Calculated properties

compound	space group	method	incompressibility [GPa]
Al2 Sc2 Zn1	No. 127	PBEsol	82
Cs2 F4 In1 K1	No. 8	r2SCAN	20
AsSCl	P3m1	HSE06+D3(BJ)	34
Pt7 Rh2	No. 162	PBEsol	290
TaNb3B4	Pm-3m	PBEsol	255
Al6 As1 B2 N2 P5	No. 1	PET-OMat-S (machine-learned potential)	99
Al2 La4 O1	No. 139	SevenNet-0 (machine-learned potential)	57
Ag1 Cu4 Zn5	No. 123	PBEsol	130